{"formula": "Zr3O2", "sg": "R-3c", "case": "(10-11) surface, 11.5 Å film", "xc": "HSE06", "work function [eV]": 2.81}
{"formula": "La6Al7", "sg": "R-3m", "case": "(10-11) surface, 5.0 Å film", "xc": "PBEsol", "work function [eV]": 2.85}
{"formula": "IrRh2Ni2Al5(11-20) slab", "sg": "R3m", "case": "8.3-Å-thick slab", "xc": "HSE12s", "work function [eV]": 5.00}
{"formula": "NdRu2Ge2(100) slab", "sg": "I4/mmm", "case": "8.4-Å-thick slab", "xc": "TASK", "work function [eV]": 3.83}
{"formula": "Sc2Pt5Zn(100) slab", "sg": "Pbam", "case": "8.3-Å-thick slab", "xc": "r2SCAN", "work function [eV]": 3.98}
{"formula": "AgS2(001) slab", "sg": "Pa-3", "case": "6.1-Å-thick slab", "xc": "LDA", "work function [eV]": 5.45}
{"formula": "W2Co3Pt4(100) slab", "sg": "C2/m", "case": "12.1-Å-thick slab", "xc": "HSE06", "remark": "doubtful", "work function [eV]": 4.18}
{"formula": "TiIn2(100) slab", "sg": "Cmmm", "case": "8.5-Å-thick slab", "xc": "r2SCAN+SOC", "work function [eV]": 4.33}
{"formula": "HfMoGe", "sg": "Pnma", "case": "(100) surface, 7.0 Å film", "xc": "vdW-DF2", "work function [eV]": 2.99}
{"formula": "MgScNi(10-10) slab", "sg": "P-62m", "case": "12.1-Å-thick slab", "xc": "r2SCAN", "work function [eV]": 3.40}
{"formula": "TiCuAl(11-20) slab", "sg": "P-6m2", "case": "4.2-Å-thick slab", "xc": "r2SCAN+rVV10", "work function [eV]": 4.52}
{"formula": "Mg2In7(0001) slab", "sg": "P-31m", "case": "7.3-Å-thick slab", "xc": "WC", "remark": "doubtful: the k-mesh, or the interpolation on it, may be too coarse", "work function [eV]": 4.26}
{"formula": "TaRhCuGa(110) slab", "sg": "F-43m", "case": "8.6-Å-thick slab", "xc": "r2SCAN", "remark": "doubtful", "work function [eV]": 4.70}
{"formula": "Zr5Ga3", "sg": "I4/mcm", "case": "(101) surface, 4.8 Å film", "xc": "PBEsol", "work function [eV]": 3.70}
{"formula": "BaCuSnSb(001) slab", "sg": "Cmcm", "case": "12.0-Å-thick slab", "xc": "PBEsol", "work function [eV]": 3.57}
{"formula": "ordered TaW4.5Mo0.5(10-10) slab", "sg": "P-3m1", "case": "11.6-Å-thick slab", "xc": "SOGGA", "work function [eV]": 4.17}
{"formula": "Ti2Mo3(100) slab", "sg": "C2/m", "case": "19.0-Å-thick slab", "xc": "r2SCAN+rVV10", "work function [eV]": 3.56}
{"formula": "LaRuGe3(100) slab", "sg": "I4mm", "case": "6.6-Å-thick slab", "xc": "optB88-vdW", "work function [eV]": 4.03}
{"formula": "BaAs3", "sg": "P21/c", "case": "(010) surface, 11.7 Å film", "xc": "LDA", "work function [eV]": 3.95}
{"formula": "LaIrGe", "case": "(001)-oriented film, ~10 Å thick, indexed on the ordered crystal's axes, outermost La replaced by Y", "xc": "LDA", "work function [eV]": 4.09}
{"formula": "Sc2HfIn3(101) slab", "sg": "P4/mmm", "case": "9.2-Å-thick slab", "xc": "PBEsol", "work function [eV]": 3.64}
{"formula": "Nb5WMo4", "sg": "P4/mmm", "case": "(101) surface, 12.5 Å film", "xc": "r2SCAN+SOC", "work function [eV]": 3.61}
{"formula": "Y4SeS2", "sg": "R-3m", "case": "(10-11) surface, 10.0 Å film", "xc": "r2SCAN", "work function [eV]": 3.36}
{"formula": "Ba4InO", "case": "(001)-oriented film, ~9 Å thick, indexed on the ordered crystal's axes, outermost Ba replaced by Pb", "xc": "rev-vdW-DF2", "remark": "doubtful: the pseudopotential, basis or grid may have caused an error", "work function [eV]": 2.53}
{"formula": "IrAl3(001) slab", "sg": "Cmcm", "case": "16.9-Å-thick slab", "xc": "r2SCAN", "work function [eV]": 4.35}
{"formula": "ZrTiGe(001) slab", "sg": "I4/mmm", "case": "22.3-Å-thick slab", "xc": "r2SCAN+SOC", "work function [eV]": 3.19}
{"formula": "PdIrTe3", "sg": "Cmc21", "case": "(010) surface, 10.4 Å film", "xc": "r2SCAN", "work function [eV]": 4.95}
{"formula": "KAg2(10-10) slab", "sg": "P6_3/mmc", "case": "9.9-Å-thick slab", "xc": "HSE06", "work function [eV]": 2.21}
{"formula": "Ag4Al3", "sg": "I4/mmm", "case": "(101) surface, 8.5 Å film", "xc": "PBEsol", "work function [eV]": 4.25}
{"formula": "Ag2In", "case": "(001) film, about 12 Å thick ({0001} on the underlying hexagonal axes), with Ga for the outermost In", "xc": "BEEF-vdW", "work function [eV]": 4.52}
{"formula": "TaWN2(11-20) slab", "sg": "P3m1", "case": "4.5-Å-thick slab", "xc": "HSE06", "work function [eV]": 3.57}
{"formula": "Hf3C2N(10-10) slab", "sg": "P-3m1", "case": "8.4-Å-thick slab", "xc": "HSE06", "work function [eV]": 4.57}